Computed values

Formula	Case	Method	Remark	Result
hexagonal 4H-SiC(11-20), initially bare, with H adsorbed at 22.4 per nm²	1.07 nm^2 surface supercell	r²SCAN+rVV10	a rebuilt layer, which a real surface needn't reach	mean net atomic charge (Bader) of added H with 1 C neighbours 0.02 e; mean H-C bond length for added H bonded to 1 C 1.091 Å
initially bare Co(0001), after adsorbing 1.6 H per nm²	0.63 nm² cell	r²SCAN+rVV10	-	mean Bader charge (added H bonded to 3 Co, in an hcp hollow) -0.36 e; mean H-Co bond length (added H bonded to 3 Co, in an hcp hollow) 1.753 Å
hydroxylated monoclinic ZrO2(001), with 7.5 bridging OH per nm², after replacing 0.9 OH per nm² by Cl	1.07 nm² cell	r²SCAN+rVV10	-	mean net atomic charge (Bader) of added Cl with 2 Zr neighbours -0.70 e; mean Cl-Zr bond length for added Cl bonded to 2 Zr 2.664 Å
initially bare rutile GeO2(110), after adsorbing 2.8 HBr per nm²	1.07 nm² cell	r²SCAN+rVV10	sensitive to the slab's thickness	mean net atomic charge (Bader) of added Br with 1 Ge neighbours -0.49 e; mean Br-Ge bond length for added Br bonded to 1 Ge 2.413 Å
initially bare diamond(100), with symmetric dimers (2×1), after adsorbing 1.0 HF per nm²	1.01 nm^2 surface supercell	r²SCAN+rVV10	r2SCAN+rVV10's magnetism here may be an artefact	mean net atomic charge (Bader) of added H with 1 C neighbours 0.05 e; mean H-C bond length for added H bonded to 1 C 1.090 Å
initially bare rutile SnO2(110), after adsorbing 0.8 HF per nm²	1.29 nm² cell	r²SCAN+rVV10	sensitive to the slab's thickness	mean net atomic charge (Bader) of added F with 1 Sn neighbours -0.75 e; mean F-Sn bond length for added F bonded to 1 Sn 1.955 Å
rearranged amorphous SiO2 surface with free OH at an adsorbed HCl coverage of 1.4 nm⁻²	1.45 nm^2 surface supercell	r²SCAN+rVV10	a rebuilt layer, which a real surface needn't reach; one patch of a glass that a learned potential made	mean net atomic charge (Bader) of added H with 1 O neighbours 0.62 e; mean H-O bond length for added H bonded to 1 O 0.964 Å
initially unpassivated silver (111) surface with fluorine adsorbed to an areal density of 1.2 atoms/nm²	0.86 nm^2 surface supercell	r²SCAN+rVV10	-	mean Bader charge on adsorbed F coordinated to 3 Ag at the fcc site -0.72 e; mean fluorine–silver bond length for added fluorine bound to 3 silver atoms in a face-centered cubic hollow site 2.294 Å
Cl adsorbed on clean In0.5Ga0.5As(110), coverage 8.2 nm⁻²	1.46 nm^2 surface supercell	r²SCAN+rVV10	a rebuilt layer, which a real surface needn't reach; the alloy is an ordered stand-in	mean net atomic charge (Bader) of added Cl with 1 Ga neighbours -0.59 e; mean Cl-Ga bond length for added Cl bonded to 1 Ga 2.164 Å
F-covered Si(111) at 10.4 F atoms/nm², starting from the clean (2×2) reconstruction with adatoms and rest atoms	1.53 nm^2 surface supercell	r²SCAN+rVV10	a rebuilt layer, which a real surface needn't reach	mean net atomic charge (Bader) of added F with 1 Si neighbours -0.86 e; mean F-Si bond length for added F bonded to 1 Si 1.593 Å
F adsorbed on clean HfN(100), coverage 1.2 nm⁻²	0.81 nm^2 surface supercell	r²SCAN+rVV10	-	mean net atomic charge (Bader) of added F with 1 Hf neighbours -0.76 e; mean F-Hf bond length for added F bonded to 1 Hf 1.943 Å
a rearranged form of bare C54-TiSi2(001), after adsorbing 3.8 O per nm²	1.57 nm² cell	r²SCAN+rVV10	a rebuilt layer, which a real surface needn't reach	average Bader charge on added O atoms bonded to 1 Si and 2 Ti -1.50 e; mean d(O–Ti) for added O coordinated to 1 Si and 2 Ti 2.070 Å; mean r_O–Si for added O bound to 1 Si and 2 Ti 1.699 Å
restructured a-Al2O3 with F after adsorption of 7.2 HF molecules per nm²	1.11 nm^2 surface supercell	r²SCAN+rVV10	a rebuilt layer, which a real surface needn't reach; one patch of a glass that a learned potential made	mean net atomic charge (Bader) of added F with 2 Al neighbours -0.90 e; mean F-Al bond length for added F bonded to 2 Al 1.830 Å
initially bare InP(110), after adsorbing 12.2 I per nm²	1.47 nm² cell	r²SCAN+rVV10	a lower structure may exist; a rebuilt layer, which a real surface needn't reach	average Bader charge of added I bonded to 2 In, at least one of which lies more than 0.6 Å above it -0.42 e; mean iodine–indium bond length for added iodine that is 2-fold coordinated by indium and sits over 0.6 Å below at least one of those atoms 2.927 Å
Ge(110), each top Ge atom capped by one H, after adsorption of 0.7 HF nm⁻²	1.36 nm^2 surface supercell	r²SCAN+rVV10	a rebuilt layer, which a real surface needn't reach	mean net atomic charge (Bader) of added H with 1 Ge neighbours -0.35 e; mean H-Ge bond length for added H bonded to 1 Ge 1.547 Å
S adsorbed on clean ZrN(100), coverage 14.3 nm⁻²	0.84 nm^2 surface supercell	r²SCAN+rVV10	a rebuilt layer, which a real surface needn't reach; its electronic state is in doubt; the slab may be too thin	average Bader charge of added S bonded to 4 Zr, at least one of which lies more than 0.6 Å above it -1.25 e; mean sulfur–zirconium bond length for added sulfur that is 4-fold coordinated by zirconium and sits over 0.6 Å below at least one of those atoms 2.712 Å